GeH(SiH₃)(OH)-SiH₃ + H₂O₂ reaction in water (Ge–Si bond oxidation, cluster model of SiGe), 3 further explicit waters, etchant at 1 mol/L, multistep oxidation
functional: ωB97M-V/C-PCM//B3LYP-D4
remark: this method missed its lab check
Gibbs free energy of the reactant complex relative to the separated reactants at 25 °C: 17.8 kJ mol⁻¹
Gibbs free energy of the first transition state (Si-O bond formation and 2 H transfers) relative to the separated reactants at 25 °C: 83.4 kJ mol⁻¹
free energy at 25 °C of the 1st intermediate, before bond scission, taking the separated reactants as zero: 53.8 kJ mol⁻¹
G(TS2) − G(separated reactants) for the Ge–Si bond-breaking step at 25 °C: 84.7 kJ mol⁻¹
ΔG(INT2) vs. separated reactants (bond broken, site left vacant, 25 °C): 44.6 kJ mol⁻¹
Gibbs energy of the third transition state relative to the separated reactants (Ge-O forms and O-O breaks, 25 °C): 77.0 kJ/mol

substitutionally doped 2H-MoSe₂ (P63/mmc, Ta on Mo, site fraction 12.5%, N_Ta = 2.0×10²¹ cm⁻³), bulk layered crystal, periodic array of neutral dopants, at the undoped r2SCAN+rVV10 lattice, no spin-orbit coupling
functional: TASK on r²SCAN+rVV10 geometries
remark: not checked against measurements
energy shift on doping of the lowest component of the split valence band maximum in the minority-spin channel: -0.686 eV
minority-spin spectral weight carried by the lowest level arising from the splitting of the valence band maximum (VBM): 8 %
ΔE_VBM (doped − undoped, 2nd-lowest sublevel, minority spin): 0.225 eV
minority-spin spectral weight of the second-lowest VBM sublevel: 89 %

amorphous InGaZnO₄ generated with a cooling rate of 270 K/ps, In atom (bonded to 5 O at 2.08 to 2.38 Å), defect-free, quenched sample 7
functional: r²SCAN with semicore states
remark: such values missed their lab check, which had only other elements; a learned potential made the glass
quadrupole coupling constant C_Q of ¹¹⁵In: 244 MHz

the reaction Al(C2H5)3* + NiCl2* → Al(C2H5)3Cl* + NiCl* on Al/Ni-terminated NiAl(110)
functional: optB88-vdW//rev-vdW-DF2
remark: the same calculation in rev-vdW-DF2 missed its lab check; the saddle is only one stage's, and another may be higher; DFT didn't follow the whole path
reaction barrier referenced to the separately adsorbed reactants: 0.84 eV

amorphous InGaZnO_x (In/Ga/Zn molar ratio 1/4/1), O atom (neighbours Ga at 1.86 Å (which has 4 O), In at 2.12 Å (3 O), In at 2.17 Å (6 O); 3.28 Å from the defect) at an O vacancy (charge +1; the missing O was bonded to 1 In and 2 Ga; nearest metals In at 1.6 Å, Ga at 2.6 Å, Ga at 3.1 Å, Zn at 3.3 Å and Ga at 3.4 Å)
functional: HSE06 on r²SCAN geometries
remark: not checked against measurements; a learned potential made the glass; this form is never the stable one in HSE06
¹⁷O isotropic hyperfine coupling constant: -62.7 MHz
smallest-magnitude ¹⁷O A-tensor principal component: -52.9 MHz
intermediate-magnitude principal component of the oxygen-17 hyperfine interaction: -53.1 MHz
largest-magnitude principal value of the ¹⁷O hyperfine tensor: -82.0 MHz

the first intermediate in the aqueous cleavage of the Ti-O bond of Ti(OH)3-OTi(OH)3 (a cluster model of TiO2) by HCl, 3 further explicit waters, etchant at 1 mol/L, its parts already together, a path on which the metal first binds the new group; at this point: with the bond whole and a new group other than water on the metal
functional: ωB97M-V/SMD//B3LYP-D4
Ti(central)–O(leaving) Wiberg index: 0.91
IAO charge on the central Ti atom: 1.43 e
net atomic charge of the leaving O from IAO population analysis: -0.71 e
Wiberg bond index of the newly formed Ti–Cl bond: 0.60

paratellurite (tellurium(IV) oxide), Alᵢ center
functional: r²SCAN with HSE06 band edges
remark: a lower state may be missing; the host's gap may be too narrow; the carriers probably lie mostly on the host's atoms
transition level (+1/+3) above Ev: 2.25 eV
transition level (+1/+3) below Ec: 1.91 eV

the gas-phase dissociative ionization e⁻ + W(CO)(PH3) → W(CO) + PH3⁺ + 2 e⁻
functional: ωB97M-V//ωB97X-D3(BJ)
remark: not checked against measurements; a ground state's spin is unsure
thermodynamic energy threshold E_thr at 0 K: 11.18 eV